DFT results

crystal	space group	case	theory	remark	result	observed
MnTe	Fm-3m, no. 225	-	DFT (LDA)	not the ground state	K_0 56 GPa	MnTe (P63/mmc): bulk modulus = 54 GPa
Zr3Al3C5	P63/mmc, no. 194	4.5 GPa	DFT-PBEsol	-	D(E) averaged from about 0.4 eV below to about 0.4 eV above E_F 0.093 states/eV per atom	-
3C-Ag	-	-	DFT-PBE	-	D(E) averaged from about 0.2 eV below to about 0.2 eV above E_F 0.262 states/eV per atom; mean Fermi velocity ⟨v_F⟩ 14.23 10⁵ m/s	-
TiSn3S4Te4	R3m	-0.8% biaxial strain in the (0001) plane	DFT-PBEsol	-	volume 27.4 Å³ per atom	-